hydrogen-containing amorphous carbon (36 at.% H, cell formula C96H54), reaction C=C + NH3 → C(NH2)-CH of one molecule with one C=C bond, lowest-lying among such bonds considered by r2SCAN+rVV10 (remark: barely checked against measurements; the glass is a bond-switching model; probably about 0.2 eV too low, to judge by coupled cluster on molecules) -> reaction barrier measured from the free molecule and the empty glass 1.61 eV
β-trisilicon tetranitride, Hg_Si center, charge 0, spin 1, about Cs symmetry, nucleus: Si with 4 N at 1.72 to 1.73 Å, 1.73 Å from the atom with the most spin by r2SCAN on HSE06 geometries -> ∫(ρ↑ − ρ↓) dV over the atom's Voronoi cell -0.002 electrons
amorphous multicomponent oxide with In, Ga and Zn cations in a mole ratio of 2:3:1, O atom (bonded to 1 In, 1 Ga and 2 Zn; 2.91 Å from the defect) at interstitial H (charge -1; as a hydroxyl; nearest metals Zn at 2.4 Å, Zn at 2.5 Å, In at 2.6 Å, Ga at 2.9 Å and Ga at 3.3 Å) by LAK on r2SCAN geometries (remark: such values missed their lab check; a learned potential made the glass; metals trap two of the electrons, and in HSE06 such forms are almost never as stable as charge +1; includes a lasting rearrangement of the glass; the sign means little, as η is near 1) -> nuclear quadrupole coupling constant C_Q of ¹⁷O 1.27 MHz
α-cristobalite SiO2(101) with 4.9 single silanols per nm², reaction O-Fe(iPr-amd)* + H2 → O-FeH* + HiPr-amd (co-reactant's ligand exchange; following O-H* + Fe(iPr-amd)2 → O-Fe(iPr-amd)* + HiPr-amd; the grafted Fe is bonded to one O and one OH of the surface; iPr-amd = N,N'-diisopropylacetamidinato), 1.63 nm² cell by transition-state theory on r2SCAN+rVV10 (remark: this method missed its lab check on barriers; a lower path may exist; the products lie above the transition state) -> base-10 logarithm of the per-site rate (s⁻¹, per free site) of barrier crossing from the gas at 1 Torr and 100 °C -4.8, base-10 logarithm of the per-site rate (s⁻¹, per free site) of barrier crossing from the gas at 1 Torr and 200 °C -3.0, base-10 logarithm of the per-site rate (s⁻¹, per free site) of barrier crossing from the gas at 1 Torr and 300 °C -1.8, base-10 logarithm of the per-site rate (s⁻¹, per free site) of barrier crossing from the gas at 1 Torr and 400 °C -0.9
α-Al2O3 (R-3c), Pd on Al's site, charge -2, spin 1/2, about C1 symmetry, nucleus: O with 3 Al at 1.80 to 1.92 Å and 1 Pd at 2.30 Å, 2.3 Å from the atom with the most spin by hybrid DFT (HSE06) -> isotropic ¹⁷O hyperfine constant A_iso -49.3 MHz, ¹⁷O dipolar hyperfine coupling T (A∥ = a_iso + 2T) -10.2 MHz, ∫(ρ↑ − ρ↓) dV over the atom's Voronoi cell 0.061 electrons, atomic s spin population ρs (PAW sphere) 0.006 electrons, l = 1 component of the spin population in the atom's PAW sphere 0.046 electrons
clean Cu2O(111), C atom (in C11H19O2; bonded to O and 2 C; one of 2 alike) of reacted 2,2,6,6-tetramethyl-3,5-heptanedione (enol) (split into C11H19O2 (on Cu) and H (on O)), θ = 0.81 nm⁻² by r2SCAN ΔSCF on r2SCAN+rVV10 geometries (remark: not checked against measurements; another termination may be more stable; the surface is metastable, as it has a lower form; includes a rearrangement of the slab; other products may be lower; less sure, as electrons probably drifted into a level that the hole pulls down) -> core-level C 1s binding-energy shift (relative to C bonded to O and 2 C in gaseous Hthd, a mean over 2 such atoms) -0.65 eV, final-state (screening) part of the C 1s shift (relative to C bonded to O and 2 C in gaseous Hthd, a mean over 2 such atoms) -1.84 eV
the reaction Al(CH3CH(CH2)CH3)3Cl* → Al(CH3CH(CH2)CH3)3* + Cl* on Al/Ru-terminated RuAl(110) by r2SCAN+rVV10//rev-vdW-DF2 (remark: the same calculation in rev-vdW-DF2 missed its lab check; the barrier may be too low, as DFT didn't follow the whole path; the slab's lower magnetic state isn't used) -> intrinsic activation energy of the surface step, from the adsorbed reactant 0.41 eV
beta-Ga2O3 (C2/m), Cr on Ga's site, octahedral Ga site, charge +1, 2 unpaired electrons, no free-carrier scattering, 1e20 defects/cm³, averaged over directions by PBEsol (partly with r2SCAN force constants) + T-matrix and Boltzmann transport (remark: the same calculation in r2SCAN missed its lab check on dopants that give free carriers; leaves out scattering by the defect's spin or reorientation; the change in the bonds probably reaches beyond the atoms calculated; sensitive to a small gap between the defect's levels) -> phonon thermal conductivity at 300 K with the defect's mass mismatch but unchanged force constants 16.9 W/(m·K)
the reaction CuI* + H* → Cu* + HI* on Al/Cu-terminated η2-CuAl(001) (axes b < c < a) by r2SCAN+rVV10//rev-vdW-DF2 (remark: this method puts whole depositions too far uphill) -> reaction energy with each species adsorbed separately 2.29 eV
fluorinated monoclinic HfO2(-111) surface at a F coverage of 18.3 nm⁻², ligand transfer F* + CCl4 → Cl* + CFCl3, which hands Cl to a top Hf atom (originally bonded to 5 F and 3 O), 1.31 nm² supercell by transition-state theory on RPBE//r2SCAN+rVV10 (remark: r2SCAN+rVV10 missed its lab check on barriers; a lower path may exist; the starting site has a lower form; the surface is metastable, as it has a lower form) -> log10 of the rate per empty site in s⁻¹ for gas-phase reactant at 1 Torr crossing the barrier at 150 °C -23.1, log10 of the rate per empty site in s⁻¹ for gas-phase reactant at 1 Torr crossing the barrier at 250 °C -18.3, log10 of the rate per empty site in s⁻¹ for gas-phase reactant at 1 Torr crossing the barrier at 350 °C -15.1
3C-carborundum, Mg_Si center, 3C polytype, charge -1, spin 1/2, about C3v symmetry, nucleus: Si with 4 C at 1.86 to 1.89 Å, 1.86 Å from the atom with the most spin, mean of 3 alike by DD-PBE0 on HSE06 geometries -> ∫(ρ↑ − ρ↓) dV over the atom's Voronoi cell 0.004 electrons
amorphous gallium zinc oxide with an atomic Ga:Zn ratio of 1:5, Ga atom (bonded to 4 O; 3.19 Å from the defect) at an O vacancy (charge 0; the missing O was bonded to 1 Ga and 3 Zn; nearest metals Ga at 1.6 Å, Zn at 1.7 Å, Zn at 2.6 Å, Zn at 2.8 Å and Ga at 3.2 Å) by DFT (r2SCAN) (remark: not checked against measurements; a learned potential made the glass; with the core hole its sign may differ) -> initial-state Ga 1s core-level binding energy shift relative to the Ga average in the defect-free film -0.21 eV, defect-induced initial-state shift in the Ga 1s binding energy of the same atom 0.08 eV
bixbyite diindium trioxide, nearest-neighbor F_i–Mo_In pair, charge 0, spin 1, on the In site with 6 O at a mean 2.19 Å, about C1 symmetry, nucleus: In with 6 O at 2.13 to 2.22 Å, 3.35 Å from the atom with the most spin by PBEsol on HSE06 geometries -> ∫(ρ↑ − ρ↓) dV over the atom's Voronoi cell 0.012 electrons
ordered Hf0.5Zr0.5O2 (#7), nearest-neighbor C_O–C_O pair, polar orthorhombic phase, Hf and Zr in alternate (001) planes, charge -1, spin 1/2, on the O site with 2 Hf and 2 Zr at a mean 2.19 Å and the O site with 2 Hf and 2 Zr at a mean 2.19 Å, about C1 symmetry, nucleus: C with 1 C at 1.46 Å, 2 Zr at 2.19 to 2.21 Å and 2 Hf at 2.33 to 2.56 Å, part of the defect and with the most spin by DD-PBE0 on HSE06 geometries (remark: this charge is never the stable one) -> ¹³C isotropic hyperfine parameter a_iso 24.6 MHz, anisotropic ¹³C HFC A_aniso (A∥ = A_iso + 2A_aniso) 35.8 MHz, ∫(ρ↑ − ρ↓) dV over the atom's Voronoi cell 0.395 electrons
the reaction NH2* → NH* + H* on Si-terminated tetragonal MoSi2(112) precovered with 16.9 Si per nm², 1.24 nm² cell by harmonic transition-state theory on r2SCAN+rVV10//rev-vdW-DF2 (remark: the same calculation in rev-vdW-DF2 missed its lab check on clean surfaces' barriers; the surface itself rearranges; the layer rearranges into a lower form than its reference; the layer has a lower arrangement that the search missed; counts from the reactant's rearranged layer) -> log10(kf/s⁻¹) at 200 °C 0.6, log10(kf/s⁻¹) at 300 °C 2.7, log10(kf/s⁻¹) at 400 °C 4.2
aqueous conversion of [Mn(C2H3O2)(OH)(H2O)4] (distorted octahedral, sextet, ligand bound by 1 carboxyl O) to [Mn(C2H3O2)(OH)(H2O)3] (trigonal bipyramidal, sextet, ligand bound by 1 carboxyl O), balanced by liquid water; ligand, in any protonation state: acetate by PBE0-D3(BJ)/SMD//B3LYP-D4 with no outer waters (remark: not checked against measurements) -> standard Gibbs energy change at 25 °C -12.9 kJ mol⁻¹
MgZnO2 (Pmc2₁) with 12.5% In substitution for Zn (2.6×10²¹ cm⁻³), chemically ordered alloy, periodic neutral impurities, r2SCAN lattice of the undoped host, spin-orbit coupling neglected by TASK on r2SCAN geometries (remark: not checked against measurements) -> rigid-band Fermi level above the CBM of the pristine host at the same electron density 1.484 eV, g(EF) of the undoped host in the rigid-band model at equal electron concentration 3.4e+21 per eV per cm³
amorphous indium zinc oxide with an atomic In:Zn ratio of 1:3, Zn atom (with a share of the trapped electrons; neighbours O at 1.97, 2.19 and 2.20 Å; nearest metal Zn at 2.45 Å; 2.84 Å from the defect) at interstitial H (charge -1; as a hydroxyl; nearest metals Zn at 2.5 Å, Zn at 2.6 Å, Zn at 2.7 Å, Zn at 2.7 Å and Zn at 2.8 Å) by LAK on r2SCAN geometries (remark: such values missed their lab check; a learned potential made the glass; it may ionize in a larger cell; metals trap two of the electrons, and in HSE06 such forms are almost never as stable as charge +1; includes a lasting rearrangement of the glass) -> electric quadrupole interaction constant C_Q(⁶⁷Zn) -31.2 MHz, asymmetry parameter η of the electric field gradient tensor 0.40
five-coordinate site of GaF3(01-12), reaction Ga* + 3 F* + 3 CF3COOH(g) → Ga vacancy + Ga(CF3COO)3(g) + 3 HF(g) at a top Ga atom (originally bonded to 5 F), 2.01 nm² supercell by r2SCAN+rVV10 (remark: this method missed its lab check on which materials etch) -> overall reaction energy per atom removed 4.20 eV
(V_N + 2F) defect near the interface of Al2O3 with the GaN(0001) substrate, depth 0.9 Å in the GaN, N-polar (000-1) face against Al2O3, interface 2 by DFT (r2SCAN) (remark: one site in one model; a lower state of another sort isn't counted; includes a wider rearrangement of the stack; its depth differs with its charge; not checked against measurements) -> Eb relative to 2 isolated F atoms (Eb > 0 if bound), EF at the valence band maximum of GaN 9.00 eV
zinc-blende Si0.5Ge0.5, Fe_Si center, ordered alloy, q = -1, S = 5/2, near-Td by DD-PBE0 on HSE06 geometries (remark: the ground state is unsure) -> total net spin on iron atoms 3.64 electrons, total net spin on germanium atoms 0.79 electrons, total net spin on silicon atoms 0.57 electrons
hydrolytic Ti–N bond scission by H2O in aqueous solution (oxidised titanium nitride surface modelled as a Ti(OH)3-NHTi(OH)3 cluster), hydrolysis in pure water, 3 additional explicit water molecules by r2SCAN-D4/SMD//B3LYP-D4 (remark: this method missed its lab check; the metal has fewer neighbors than in many solids, so may react far more easily than its film; the metal may hold too few waters; ωB97M-V's barriers on metals are below measured ones; forms with a further bridge, which can be much lower, were left out) -> overall free-energy barrier ΔG‡ (25 °C, largest climb from the reactants or any earlier minimum) 14.5 kJ mol⁻¹, per-bond log10 TST rate (rate in s⁻¹) in water alone at T = 25 °C 10.3
strontium and tantalum co-doped tetragonal-phase Hf0.5Zr0.5O2 (P42/nmc), at 6.25% and 12.5% of cation sites, respectively, zero stress, one Hf13Zr13Ta4Sr2O64 special quasirandom structure (SQS) by DFT (r2SCAN) (remark: not checked against measurements; the tetragonal cell is distorted, and is tetragonal only on average) -> mean high-frequency relative permittivity 4.96
the fifth transition state in the aqueous cleavage of the Si-O bond of Si(NH2)2(OH)-OSiH3 (a cluster model of silicon oxynitride) by H3PO4 with H3O⁺, 3 further explicit waters, etchant at 1 mol/L, its parts already together, associative path; at this point: Si-O forms by ωB97M-V/SMD//B3LYP-D4 -> Si-O WBO (bond to leaving group) 0.65, IAO charge on the central Si atom 1.84 e, leaving-oxygen IAO charge -1.01 e, Wiberg bond index (WBI) for the incipient Si–O bond 0.09